F at the Σ11 (113)[1-10] symmetric tilt grain boundary in fcc Rh, substituting on the most compressed Rh site, one solute atom per 0.84 nm² by DFT-r2SCAN (remark: this method missed its lab check) => segregation energy relative to a substitutional site in bulk Rh (negative = favorable segregation) -0.15 eV
reaction Si(CH3)3(N(CH3)2)* → Si(CH3)2(N(CH3)2)* + CH3* on W(110) by rev-vdW-DF2 => Si-C bond length in the transition state (breaking bond) 2.00 Å, magnitude of the imaginary vibrational wavenumber at the saddle point, slab kept rigid 112 cm^-1, net QTAIM charge on the adsorbate in the transition state -0.39 e, zero-point vibrational energy correction to the forward reaction barrier -0.05 eV
amorphous In-Zn oxide (In:Zn = 1:3), O atom (bonded to 1 In and 3 Zn; 3.39 Å from the defect) at interstitial H (charge -1; as a hydroxyl; nearest metals In at 2.4 Å, Zn at 2.5 Å, Zn at 2.6 Å, Zn at 2.8 Å and Zn at 2.9 Å) by HSE06 on r2SCAN geometries (remark: such values missed their lab check; a learned potential made the glass; it may ionize in a larger cell; metals trap two of the electrons, and in HSE06 such forms are almost never as stable as charge +1; includes a lasting rearrangement of the glass; the sign means little, as η is near 1) => C_Q (e²qQ/h) of ¹⁷O -2.08 MHz
Cu2O(100) with 5.6 bridging OH per nm² (a model of copper's native oxide), carrying the product of O-H* + MoCl5 → O-MoCl4* + HCl, reaction MoCl4* + H2 → MoHCl3* + HCl, 1.43 nm² supercell by optB88-vdW//r2SCAN+rVV10 (remark: not checked against measurements) => energy change of reaction from isolated reactants to adsorbed products 1.07 eV, energy of the separated products relative to the separated reactants 1.37 eV, product desorption energy 0.30 eV
amorphous SiO2 bearing 4.1 OH groups per square nanometer, Nb atom (bonded to 5 Cl, and to O of the surface) of intact adsorbed NbCl5, θ = 0.69 nm⁻² by r2SCAN on r2SCAN+rVV10 geometries (remark: one small patch, and a learned potential made the glass; the surface is metastable, as it has a lower form) => Bader charge on Nb in the ground state 2.46 e, QTAIM charge of Nb in the presence of the core hole, including the hole's charge 2.21 e, core-hole-induced increase in the adsorbate's Bader electron count (overestimates CT) 0.13
gaseous SnHI3⁺, doublet, cation of: hydridotriiodotin by ωB97X-D3(BJ) => least positive Hirshfeld spin population of any iodine atom -0.01, maximum Hirshfeld N_α − N_β on one I atom 0.50
beta-Si3N4 (P63/m), S on N's site, 2c (on the threefold axis) N site, charge +1, no free-carrier scattering, 1e20 defects/cm³, averaged over directions by HSE06 (partly with r2SCAN force constants) + T-matrix and Boltzmann transport (remark: the same calculation in r2SCAN missed its lab check on dopants that give free carriers; this method makes the pure crystal's conductivity far too high) => phonon thermal conductivity at 300 K with the defect's mass mismatch but unchanged force constants 167 W m-1 K-1
N at the Σ9 (221)[1-10] symmetric tilt grain boundary in fcc Cu, interstitial site, solute coverage 2.61 atoms/nm² by r2SCAN + Landauer transport (remark: this method missed its lab check on pure metals' clean boundaries) => additional specific resistance due to the solute 0.371 fΩ m², RA 0.619 fΩ m², mean electron reflectance 41.4 %, conductance per area from the Landauer formula 0.6686 ×10¹⁵ S/m²
wurtzite GaN, Sb_Ga, charge +2, atom: Ga with 4 N at 1.92 to 2.01 Å, 3.3 Å from the defect by PBEsol ΔSCF on r2SCAN geometries (remark: such values missed their lab check, which had only other elements) => Ga 2p core-level shift (CLS) referenced to the ideal bulk crystal 0.89 eV
gas-phase reaction Rh(hfac)(cod) → Rh(hfac) + cod, cod: 1,5-cyclooctadiene, hfac: hexafluoroacetylacetonato by a collision-limit estimate on ωB97M-V//PBE0-D3(BJ) (remark: not checked against measurements; the functionals disagree widely; a ground state's spin is unsure) => upper bound on log10(k∞/s⁻¹) at 200 °C -17.0, upper bound on log10(k∞/s⁻¹) at 300 °C -10.2, upper bound on log10(k∞/s⁻¹) at 400 °C -5.5
amorphous HfO2 with 6.7 OH per nm², reaction O-H* + HfI4 → O-HfI3* + HI at a full inhibitor layer of (dimethylamino)trimethylsilane (bound by SiMe3(NMe2) + H* → SiC3H9* + C2H7N; 2.5 per nm²), 1.19 nm² cell, gas at 10 Pa by transition-state theory on ωB97M-V//r2SCAN+rVV10 (remark: not checked against measurements; one patch of a glass that a learned potential made; with estimated vibrations) => lg(r_net / s⁻¹) per site, competing pathways excluded, T = 150 °C -4.4, lg(r_net / s⁻¹) per site, competing pathways excluded, T = 250 °C -1.9, lg(r_net / s⁻¹) per site, competing pathways excluded, T = 350 °C -1.8
reaction MoOF4(g) + 1/2 (CH3)2NNH2(g) → Mo(s) + CO(g) + 1/2 N2(g) + 4 HF(g) by ωB97M(2) with measured sublimation enthalpies (remark: the same calculation in ωB97M-V missed its lab check) => ΔH_r at 298 K 1.16 eV
Si-site Sb at the coherently matched interface of TiSi2(001) (C54 structure) with SiO2(0001) (α-quartz, O termination), one solute atom in 0.59 nm², cells matched 1:1 at the surfaces, in-plane twist 0.1°, SiO2 strains -2.9% and -3.4%, abc setting ordered shortest to longest by DFT-r2SCAN (remark: this method missed its lab check; an idealized interface, with no sites tried inside the SiO2; the host has moments that may be an artifact; the conductor would break within itself first; the fracture surfaces are metastable; the bare oxygen-rich face may have a lower form) => Rice-Wang ΔW_sep per solute, solute retained on the cleaved TiSi2 surface (< 0 embrittling) -0.91 eV, solute effect on work of separation, ΔW_sep per unit area, solute on the TiSi2 cleavage surface -0.25 J m⁻²
N on O's site in amorphous In-Ga-Zn oxide (In:Ga:Zn = 2:1:2), Fermi level at the conduction band minimum, against ½N2 and ½O2 by DFT-r2SCAN (remark: a learned potential made the glass; not checked against measurements, and a related check on crystals missed; a single hole may be bound too weakly) => standard deviation of the formation energy over sites, charge state 0 0.14 eV
Cl substituting for Si at the (211) twin boundary in C11b MoSi2, one segregated atom for every 0.85 nm² of boundary by DFT-PBEsol (remark: not checked against measurements) => ΔW_sep per solute atom (Rice-Wang), solute at the most stable site of either fracture surface, negative for embrittlement -3.28 eV
H2O adsorbed on Si0.5Ge0.5(100), with OH on each dimer's Si and H on its Ge, on alternate sides of the row, coverage 0.82 per nm², intact by rev-vdW-DF2//r2SCAN+rVV10 (remark: not checked against measurements; one random arrangement of the alloy) => adsorbate binding energy E_b (more negative = stronger binding) -0.64 eV
gaseous RuH2F⁻, triplet, anion of: fluorodihydridoruthenium by ωB97M-V//ωB97X-D3(BJ) (remark: the singlet is spin-contaminated, so the true gap is probably about twice this) => singlet–triplet electronic energy gap (E_S − E_T) 0.41 eV
amorphous InGaZnO4, O atom (bonded to 1 In, 1 Ga and 1 Zn; 3.62 Å from the defect) at an O vacancy holding one H (charge -1; as H on metal; the missing O was bonded to 2 In and 1 Ga; nearest metals In at 1.9 Å, In at 2.5 Å, Ga at 3.1 Å, Ga at 3.7 Å and Ga at 3.8 Å) by DFT-r2SCAN (remark: not checked against measurements; a learned potential made the glass; it may ionize in a larger cell; metals trap two of the electrons, and in HSE06 such forms are almost never as stable as charge +1; without the cell's charged background, about 0.2 eV higher per unit of positive charge; with the core hole its sign may differ) => ΔE_B(O 1s, initial state) with respect to the pristine-film O average -0.26 eV, initial-state contribution to the O 1s binding energy shift, referenced to the same atom with no defect present -0.01 eV
amorphous gallium-zinc oxide (2:1 Ga:Zn), O atom (bonded to 2 Ga and 1 Zn; 3.01 Å from the defect) at an O vacancy (charge 0; the missing O was bonded to 3 Ga; nearest metals Ga at 1.6 Å, Ga at 1.7 Å, Ga at 2.4 Å, Ga at 2.8 Å and Zn at 3.1 Å) by DFT-r2SCAN (remark: such values missed their lab check; a learned potential made the glass; includes a lasting rearrangement of the glass) => C_Q (e²qQ/h) of ¹⁷O 5.14 MHz, electric-field-gradient (EFG) asymmetry η 0.27
SiH4 adsorbed on Si(100)-(2×1), with one Cl on each dimer atom, coverage 0.85 per nm², intact by rev-vdW-DF2//r2SCAN+rVV10 (remark: not checked against measurements) => adsorbate binding energy E_b (more negative = stronger binding) -0.13 eV
splitting of surface-bound CH2OH into surface-bound HCHO and one hydrogen adatom on the silicon/titanium-terminated (131) face of C54 TiSi2 (a-axis shortest, c-axis longest) by optB88-vdW//rev-vdW-DF2 (remark: not checked against measurements) => reaction energy with each species adsorbed separately -0.70 eV
V(C5H5)2 (solid), P21/c phase, molecular solid, 2 formula units in each primitive cell by rev-vdW-DF2 => average length of the V–C bonds 2.262 Å, minimum intermolecular C–H distance 2.73 Å, nearest C–C distance between neighbouring molecules 3.54 Å, nearest H–H distance between neighbouring molecules 2.44 Å, minimum intermolecular V–C distance 4.33 Å
ruthenium (0001) bearing a complete H adlayer in the fcc positions, Al atom (in C4H10AlO; bonded to O and C, and to 2 Ru of the surface) of reacted AlMe2(OiPr) (split into C4H10AlO (on Ru) and CH4 (with H from the slab, with no bond to the surface)), θ = 0.99 nm⁻² by r2SCAN ΔSCF on r2SCAN+rVV10 geometries (remark: its lab check passed, but had no case like this; its calibration, in a metal, may not carry over; other products may be lower) => Al 2p3/2 XPS peak position on a Fermi-referenced binding-energy scale calibrated with one measured line 72.51 eV
cleavage of the MoHCl–O bond in gas-phase Mo(O)HCl by r2SCAN-D4//ωB97X-D3(BJ) (remark: not checked against measurements) => BDE at 0 K 6.72 eV